Calculated properties

amorphous indium gallium zinc oxide with an atomic ratio of In:Ga:Zn = 1:2:1, Ga atom (bonded to 5 O at 1.87 to 2.03 Å), undefected host, quenched structure no. 1
functional: LAK on r2SCAN geometries
remark: such values missed their lab check; a learned potential made the glass
gallium-71 quadrupolar coupling C_Q: 9.0 MHz

InGaZnO₄ with an amorphous structure, Ga atom (bonded to 5 O; 3.94 Å from the defect) at interstitial H (charge -1; as H on metal; nearest metals Ga at 1.6 Å, Zn at 1.8 Å, Zn at 2.9 Å, Ga at 3.1 Å and Zn at 3.5 Å)
functional: HSE06 on r2SCAN geometries
remark: such values missed their lab check; a learned potential made the glass; usually not the lowest form at this charge; includes a lasting rearrangement of the glass
gallium-71 quadrupolar coupling C_Q: 16.2 MHz

amorphous In-Ga-Zn oxide (In:Ga:Zn = 1:3:2), Ga atom (bonded to 5 O; 3.84 Å from the defect) at an O vacancy holding one H (charge -1; as H on metal; the missing O was bonded to 1 In, 1 Ga and 2 Zn; nearest metals Zn at 1.4 Å, Ga at 1.6 Å, Zn at 2.3 Å, In at 2.4 Å and Ga at 3.4 Å)
functional: LAK on r2SCAN geometries
remark: such values missed their lab check; a learned potential made the glass; it may ionize in a larger cell; metals trap two of the electrons, and in HSE06 such forms are almost never as stable as charge +1
gallium-71 quadrupolar coupling C_Q: 14.4 MHz

amorphous In-Ga-Zn oxide (In:Ga:Zn = 3:1:1), Ga atom (bonded to 5 O at 1.84 to 2.13 Å), defect-free, quenched sample 1
functional: LAK on r2SCAN geometries
remark: such values missed their lab check; a learned potential made the glass
gallium-71 quadrupolar coupling C_Q: -15.1 MHz

amorphous In-Ga-Zn oxide (In:Ga:Zn = 1:3:6), Ga atom (bonded to 4 O; 3.10 Å from the defect) at interstitial H (charge +1; as a hydroxyl; nearest metals Ga at 2.4 Å, In at 2.6 Å, In at 2.6 Å, Zn at 2.7 Å and Zn at 2.9 Å)
functional: LAK on r2SCAN geometries
remark: such values missed their lab check; a learned potential made the glass
gallium-71 quadrupolar coupling C_Q: 19.8 MHz

amorphous indium gallium zinc oxide with an atomic ratio of In:Ga:Zn = 3:1:2, Ga atom (bonded to 4 O; 2.72 Å from the defect) at interstitial H (charge +1; as a hydroxyl; nearest metals Ga at 2.7 Å, In at 2.8 Å, In at 2.8 Å, In at 2.8 Å and Zn at 2.9 Å)
functional: LAK on r2SCAN geometries
remark: such values missed their lab check; a learned potential made the glass; includes a lasting rearrangement of the glass
gallium-71 quadrupolar coupling C_Q: -14.0 MHz

amorphous In-Ga oxide (In:Ga = 2:1), Ga atom (bonded to 4 O; 1.91 Å from the defect) at an O vacancy holding one H (charge +1; as H on metal; the missing O was bonded to 2 In and 1 Ga; nearest metals Ga at 1.9 Å, In at 2.0 Å, In at 2.1 Å, Ga at 3.4 Å and In at 3.6 Å)
functional: r²SCAN
remark: such values missed their lab check; a learned potential made the glass
gallium-71 quadrupolar coupling C_Q: 23.5 MHz
EFG asymmetry parameter η: 0.82

amorphous indium gallium zinc oxide with an atomic ratio of In:Ga:Zn = 2:1:2, Ga atom (bonded to 5 O at 1.86 to 2.15 Å), undefected host, quenched structure no. 2
functional: LAK on r2SCAN geometries
remark: such values missed their lab check; a learned potential made the glass
gallium-71 quadrupolar coupling C_Q: 6.7 MHz

amorphous Ga2O3, Ga atom (bonded to 5 O; 3.56 Å from the defect) at an O vacancy holding one H (charge +1; as H on metal; the missing O was bonded to 3 Ga; nearest metals Ga at 1.7 Å, Ga at 1.9 Å, Ga at 2.5 Å, Ga at 3.1 Å and Ga at 3.5 Å)
functional: r²SCAN
remark: such values missed their lab check; a learned potential made the glass
gallium-71 quadrupolar coupling C_Q: -12.3 MHz
EFG asymmetry parameter η: 0.83

amorphous indium gallium zinc oxide with an atomic ratio of In:Ga:Zn = 1:1:2, Ga atom (bonded to 5 O; 2.50 Å from the defect) at an O vacancy (charge 0; the missing O was bonded to 1 In, 1 Ga and 2 Zn; nearest metals Zn at 1.6 Å, In at 1.9 Å, Zn at 2.3 Å, Ga at 2.5 Å and Zn at 3.2 Å)
functional: HSE06 on r2SCAN geometries
remark: such values missed their lab check; a learned potential made the glass; it may ionize in a larger cell; includes a lasting rearrangement of the glass
gallium-71 quadrupolar coupling C_Q: 25.8 MHz

amorphous indium gallium zinc oxide with an atomic ratio of In:Ga:Zn = 5:1:3, Ga atom (bonded to 4 O; 2.78 Å from the defect) at an O vacancy holding one H (charge +1; as H on metal; the missing O was bonded to 2 In, 1 Ga and 1 Zn; nearest metals In at 2.0 Å, In at 2.2 Å, Zn at 2.5 Å, Ga at 2.8 Å and Zn at 3.6 Å)
functional: r²SCAN
remark: such values missed their lab check; a learned potential made the glass; the structure isn't a minimum in HSE06
gallium-71 quadrupolar coupling C_Q: 17.8 MHz
EFG asymmetry parameter η: 0.68

amorphous indium gallium zinc oxide with an atomic ratio of In:Ga:Zn = 10:1:1, Ga atom (bonded to 4 O at 1.82 to 1.86 Å), undefected host, quenched structure no. 2
functional: r²SCAN
remark: such values missed their lab check; a learned potential made the glass
gallium-71 quadrupolar coupling C_Q: 11.0 MHz
EFG asymmetry parameter η: 0.13